With DFT (r2SCAN), we obtain for Li3SbS3 (Pna2_1) (remark: signs depend on the cell's orientation) an e15 of 0.02 C/m², an e24 of -0.10 C/m², an e31 of 0.17 C/m², an e32 of -0.09 C/m² and an e33 of -0.28 C/m².
Calculations on NbSeI (R3m) with r²SCAN+rVV10 and HSE06 (remark: signs depend on the cell's orientation) yield an e15 of -0.05 C/m², an e22 of 0.00 C/m², an e31 of 0.00 C/m² and an e33 of -0.09 C/m².
With DFT (r2SCAN), we obtain for ZrLi2TeO6 (R3) (remark: signs depend on the cell's orientation) an e11 of 0.14 C/m², an e14 of -0.04 C/m², an e15 of 0.16 C/m², an e22 of 0.29 C/m², an e31 of -0.84 C/m² and an e33 of -0.37 C/m².
Calculations on Ga2SeS2 (Cc) with DFT (r2SCAN) (remark: signs depend on the cell's orientation) yield an e11 of 0.19 C/m², an e12 of 0.10 C/m², an e13 of -0.10 C/m², an e15 of 0.08 C/m², an e24 of 0.12 C/m² and an e26 of 0.03 C/m².
With DFT (r2SCAN), we obtain for GaScSr2S5 (Cmc2_1) (remark: signs depend on the cell's orientation) an e15 of 0.15 C/m², an e24 of -0.05 C/m², an e31 of 0.11 C/m², an e32 of 0.25 C/m² and an e33 of 0.04 C/m².
Calculations on BeZn2O3 (Imm2) with DFT (r2SCAN) (remark: signs depend on the cell's orientation) yield an e15 of -0.55 C/m², an e24 of 0.78 C/m², an e31 of -0.45 C/m², an e32 of 0.62 C/m² and an e33 of -0.11 C/m².
With r²SCAN+U and HSE06, we obtain for AlIn2FeO6 (R3) (remark: signs depend on the cell's orientation) an e11 of 0.07 C/m², an e14 of -0.04 C/m², an e15 of -0.50 C/m², an e22 of -0.09 C/m², an e31 of -0.72 C/m² and an e33 of -2.18 C/m².
Calculations on VAlLa3S7 (P6_3) with r²SCAN and HSE06 (remark: signs depend on the cell's orientation) yield an e14 of -0.06 C/m², an e15 of 0.09 C/m², an e31 of 0.08 C/m² and an e33 of -1.40 C/m².
Calculations on half-Heusler PtHoSb with DFT (r2SCAN) (remark: signs depend on the cell's orientation) yield an e14 of 0.34 C/m².
Calculations on ZnTlAsO4 (P2_1) with DFT (r2SCAN) (remark: signs depend on the cell's orientation) yield an e14 of -0.01 C/m², an e16 of -0.12 C/m², an e21 of 0.20 C/m², an e22 of 0.41 C/m², an e23 of -0.13 C/m² and an e25 of 0.05 C/m².
With r²SCAN+rVV10 and r²SCAN, we obtain for C3H4KN7O (P21) (remark: signs depend on the cell's orientation) an e14 of 0.06 C/m², an e16 of 0.04 C/m², an e21 of 0.07 C/m², an e22 of 0.06 C/m², an e23 of 0.35 C/m² and an e25 of 0.11 C/m².
With DFT (r2SCAN), we obtain for beta-BaP2O6 (remark: signs depend on the cell's orientation) an e14 of 0.03 C/m², an e25 of 0.11 C/m² and an e36 of 0.01 C/m².
With r²SCAN+rVV10 and r²SCAN, we obtain for Zr(H2PO4)(PO4)·2H2O (P2_1) (remark: signs depend on the cell's orientation) an e14 of 0.00 C/m², an e16 of 0.02 C/m², an e21 of 0.24 C/m², an e22 of -0.05 C/m², an e23 of 0.08 C/m² and an e25 of 0.21 C/m².
Calculations on 3R β-CuSCN (R3m) with DFT (r2SCAN) (remark: signs depend on the cell's orientation) yield an e15 of 0.02 C/m², an e22 of 0.05 C/m², an e31 of -0.04 C/m² and an e33 of -0.07 C/m².
With r²SCAN+U and HSE06, we obtain for Mo2Ca3O7 (Cc) (remark: signs depend on the cell's orientation) an e11 of -0.01 C/m², an e12 of -0.01 C/m², an e13 of 0.04 C/m², an e15 of 0.08 C/m², an e24 of -0.12 C/m² and an e26 of -0.04 C/m².
With DFT (r2SCAN), we obtain for Al2PbO4 (Ama2) (remark: signs depend on the cell's orientation) an e15 of -0.37 C/m², an e24 of -0.71 C/m², an e31 of -0.47 C/m², an e32 of -0.38 C/m² and an e33 of 0.26 C/m².